Task: estimate the r²SCAN+rVV10 result for Pnma NiGe(101) on Pnma BaSi2O5(100) (remark: this method failed a lab check: work of separation).
Answer: work of interfacial separation 0.488 J m⁻²